Simulation summary

compound & symmetry & system & functional & calculated E_gap [eV] & lab value \\
\hline
Cd₄YSr & No. 119 & at the lattice parameters of SrYGa₄ & hybrid DFT (HSE06) & 0.00 & - \\
MgGeP₂ & No. 122 & - & r²SCAN+D3(BJ) & 1.74 & MgGeP2 (sphalerite, F-43m): band gap = 2.0 eV \\